the reaction Rh(cod)(Cp)* → Rh(cyclo[CCHCHCHCH])(cod)* + H* on Rh(211), cod: 1,5-cyclooctadiene by harmonic transition-state theory on RPBE//rev-vdW-DF2 (remark: an adsorbate's ring lies on the surface, and has nearly left its metal) => base-10 logarithm of the per-site reverse rate constant in s⁻¹ at 300 °C and unit coverages -3.7
reaction Ni(dmap)2* → Ni(dmap)* + dmap* on Ni/Si-terminated NiSi(111) precovered with 10.4 O per nm², 1.54 nm² cell, dmap: 1-dimethylamino-2-propoxide by harmonic transition-state theory on optB88-vdW//rev-vdW-DF2 (remark: the same calculation in rev-vdW-DF2 missed its lab check on clean surfaces' barriers; the surface itself rearranges; the layer rearranges into a lower form than its reference; the layer has a lower arrangement that the search missed; the barrier may be far too high, as the path may not begin at the reactant's lowest pose; counts from the reactant's rearranged layer; the top may be too high, as its layer is in a higher form than the reactant's; may include a further rebuilding of the surface; a lower path may have been missed) => base-10 logarithm of the per-site reverse rate constant in s⁻¹ at 300 °C and unit coverages -28.1
TaCl* → Ta* + Cl* step on Al-terminated Al3Ta(110) carrying a preadsorbed aluminum density of 17.2 per nm², 1.4 nm² cell by harmonic transition-state theory on optB88-vdW//rev-vdW-DF2 (remark: the same calculation in rev-vdW-DF2 missed its lab check on clean surfaces' barriers; the surface itself rearranges; an adsorbed state may be short-lived; a lower path, on which other bonds change too, may exist) => base-10 logarithm of the per-site reverse rate constant in s⁻¹ at 300 °C and unit coverages 10.9
loss of one O atom from adsorbed HCOOH to the Ru(0001) surface, leaving CHOH* and O*, at a CH2CHCH2 precoverage of 2.9 per nm², 1.02 nm² cell by harmonic transition-state theory on r²SCAN+rVV10//rev-vdW-DF2 (remark: the same calculation in rev-vdW-DF2 missed its lab check on clean surfaces' barriers; an adsorbed state may be short-lived) => base-10 logarithm of the per-site reverse rate constant in s⁻¹ at 300 °C and unit coverages 3.0